{"formula": "mercuric sulfide (HgS)", "sg": "P3₂21, #154", "xc": "DFT-LDA", "remark": "doubtful: it relaxed to a cell whose proportions differ from the given one's by over 8%", "lowest Γ-point phonon frequency excluding acoustic modes (imaginary reported as negative) [cm⁻¹]": 44.05}